{"formula": "an isolated pair of neutral Kr and Pb atoms", "case": "lowest electronic state found, classical scattering by the repulsive part of the potential, by centre-of-mass energy", "xc": "scalar-relativistic PBE0", "remark": "not checked against measurements", "transport cross-section σ_tr at E = 100 eV [Å²]": 5.63, "transport cross-section σ_tr at E = 300 eV [Å²]": 3.52, "transport cross-section σ_tr at E = 1000 eV [Å²]": 1.99, "transport cross-section σ_tr at E = 3000 eV [Å²]": 1.08}
{"formula": "the reaction SiHCH3* → SiCH3* + H* on Ru/Si-terminated CsCl-type RuSi(110)", "xc": "optB88-vdW//rev-vdW-DF2", "remark": "the same calculation in rev-vdW-DF2 missed its lab check", "activation energy (E_a) relative to the adsorbed reactant state [eV]": 0.39}
{"formula": "Ruddlesden-Popper phase Sr2ZrO4", "case": "Pbca, epitaxial (001) film, biaxial strain -2%", "xc": "r²SCAN+rVV10", "remark": "not checked against measurements", "effective number of nearest neighbors around Zr": 6, "maximum displacement d_max of Zr from its ideal site [Å]": 0.00, "maximum displacement d_max of O from its ideal site [Å]": 0.43}
{"formula": "clean TiO2 anatase (101)", "case": "ordered monolayer of the sulfonic acid C12H26O3S (R-SO3H → RSO3* + H*, R = dodecyl, H* on a surface anion), packing density 2.58 molecules/nm², 1 per supercell", "xc": "rev-vdW-DF2", "remark": "this kind of calculation missed its lab check; such tilts were far too large", "θ_tilt of the chains (vs surface normal) [°]": 62}
{"formula": "Si DB with Si_2O backbonding near the interface of HfO2/SiO2/Si(001)", "case": "0.5 Å into the Si from interface 4, the lower (001) face of Si against SiO2, total charge 0, reaction: Si-H + H2O → Si-OH + H2", "xc": "RPBE", "remark": "one path at one site in one model; more than one step, with one saddle converged; the products have a lower arrangement; not checked against measurements", "reverse barrier [eV]": 1.33}
{"formula": "free-standing graphene sheet with one Br atom on it and a V_6 pore (one missing hexagon) whose 6 edge atoms are replaced by N", "case": "at the transition state for permeation", "xc": "r²SCAN+rVV10", "remark": "within the noise", "highest harmonic normal-mode frequency of the guest with all host atoms fixed [1/cm]": 88, "2nd highest harmonic vibrational frequency of the guest (sheet fixed) [1/cm]": 60, "harmonic wavenumber of the guest with the sheet held still (3rd highest mode, negative if imaginary) [cm-1]": -28}
{"formula": "h-BN", "sg": "P63/mmc", "case": "point defect C_{N}, at the measured lattice, charge 0, spin 1/2, about D3h symmetry, nucleus: B with 3 N at 1.45 Å, 3.32 Å from the atom with the most spin, mean of 2 alike", "xc": "r²SCAN on HSE06 geometries", "remark": "in a test radical the isotropic part was over 25% off the all-electron value", "¹¹B Fermi contact term A_iso [MHz]": 0.48, "A_dip(¹¹B) (A∥ = A_iso + 2A_dip) [MHz]": 0.54}
{"formula": "AlP", "sg": "F-43m", "case": "interstitial Na at the intrinsic stacking fault on (111), charge +1, relative to its lowest site in the bulk on the polar fault's lower-energy side", "xc": "r²SCAN (VASP)", "remark": "not checked against measurements; uncertain by about 0.005 eV from the potential step across the fault", "site energy at 1.5 Å from the fault center toward the cation face, next to 3 P and 3 Al [eV]": -0.610, "site energy at 1.6 Å from the fault center toward the anion face, next to 3 P and 3 Al [eV]": -0.578, "site energy at 4.3 Å from the fault center toward the cation face, next to 4 Al and 6 P [eV]": -0.007, "site energy E_site for a position adjacent to 4 P and offset 4.4 Å from the middle of the fault toward the anion-polar face [eV]": 0.117, "site energy at 5.1 Å from the fault center toward the anion face, next to 4 Al and 6 P [eV]": 0.059, "site energy E_site for a position adjacent to 4 P and offset 10.7 Å from the middle of the fault toward the anion-polar face [eV]": 0.130}
{"formula": "a-InGaZnO4 (low density, 5.24 g/cc)", "case": "Ga atom (bonded to 4 O; 3.18 Å from the defect) at interstitial H (charge +1; as a hydroxyl; nearest metals Zn at 2.4 Å, In at 2.6 Å, In at 2.9 Å, In at 3.1 Å and Ga at 3.2 Å)", "xc": "LAK on r²SCAN geometries", "remark": "such values missed their lab check; a learned potential made the glass; the sign means little, as η is near 1", "NQCC C_Q for Ga-71 [MHz]": 13.8}
{"formula": "In-Ga-O in the amorphous phase (In:Ga at. ratio 3:1)", "case": "O atom (bonded to 2 In and 1 Ga at 1.78 to 2.08 Å), pristine, quenched model 4", "xc": "r²SCAN with semicore states", "remark": "such values missed their lab check; a learned potential made the glass", "¹⁷O quadrupole coupling constant (C_Q) [MHz]": 5.77}
{"formula": "interfacial Cu in the Ru(0001)/Ti-TiN(111) coincidence interface (Ti-terminated TiN)", "case": "most energetically favourable site, 1 impurity atom per 1.01 nm², cell matching 16:13, misorientation 13.9°, strain on TiN 0.3%/0.3%", "xc": "r²SCAN", "remark": "an idealized interface, with no sites tried inside the TiN", "shortest Cu-Ti distance from the solute [Å]": 2.44, "shortest Cu-Ru distance from the solute [Å]": 2.55, "Cu solute charge from Bader analysis [e]": -0.20, "atomic magnetic moment of the Cu solute, Hirshfeld partitioning [μB]": 0.00, "V_Vor(Cu solute) [Å3]": 13.9}
{"formula": "unmodified copper (111)", "case": "ordered monolayer of the carboxylic acid C12H25NO2 (R-COOH → RCOO* + ½ H2, R = 11-aminoundecyl), packing density 3.64 molecules/nm², 1 per supercell", "xc": "rev-vdW-DF2", "remark": "this kind of calculation missed its lab check; such changes were mostly too negative", "work function difference (coated minus uncoated) [eV]": -1.55}
{"formula": "perovskite SrSnO3", "case": "(110) film at +2% biaxial strain, space group Pnma, pseudocubic axes a ≤ b, single domain at 0 K and fixed strain", "xc": "DFT-LDA", "remark": "not checked against measurements", "effective dielectric constant perpendicular to the film plane over a ±1 MV/cm field range": 15.5, "through-thickness polarization induced by a 1 MV/cm field [μC/cm2]": 1.29, "energy density ∫E dP on charging to 1 MV/cm along the surface normal [J/cm³]": 0.64}
{"formula": "ordered Hf0.5Zr0.5O2", "sg": "Cmmm", "case": "point defect S_{O}, at the 4j Wyckoff position with 2 Hf and 1 Zr nearest neighbors at an average distance of 2.10 Å", "xc": "r²SCAN", "Bader charge on S for defect charge state q = +6 [e]": 2.56, "Bader charge on S for defect charge state q = +4 [e]": 1.25, "Bader charge on S for defect charge state q = 0 [e]": -1.19}
{"formula": "Os", "sg": "P63/mmc", "case": "substrate-free layer, 0.71 nm thick, parallel to the (10-10) plane, 6 atomic layers thick, outermost Os layer on each side 0.79 Å from the subsurface layer before relaxation", "xc": "PBEsol on rescaled r²SCAN geometries", "remark": "functionals differ widely on its moments", "DOS at E_F [states/(eV atom)]": 1.36}
{"formula": "gas-phase dissociation AlH3(SMe2) → AlH2(SMe2) + H", "xc": "ωB97M-V//ωB97X-D3(BJ)", "remark": "not checked against measurements", "BDE(0 K) [eV]": 3.74}